| Compound | Space group | Case | Theory | Remark | Single stable charge state of the dopant [e] |
|---|---|---|---|---|---|
| luzonite Ga3AlAs4 | P-43m | P on As's site, an ordered alloy | r²SCAN with HSE06 band edges | - | 0.00 |
| BiSbTe3 | #10 | Se_Te defect, ordered-alloy host, Wyckoff position 1e, coordinated by 2 Sb and 4 Bi (mean bond length 3.23 Å) | DD-RSH-CAM | this method missed its lab check | 0.00 |
| galena (PbS) | Fm-3m | Cd on Pb's site | r²SCAN+rVV10 with HSE06 band edges | this method missed its lab check | 0.00 |